YSc2In2N5 [Cm], -3% biaxial strain in the (001) plane, other dimensions held; PBE (remark: doubtful); hole conductivity effective mass (directional harmonic mean) 0.476 m0; energy relative to the unstrained structure 33.76 meV/atom
HfSiC2 [R3m]; r2SCAN; formation energy from the elements -0.2 eV/atom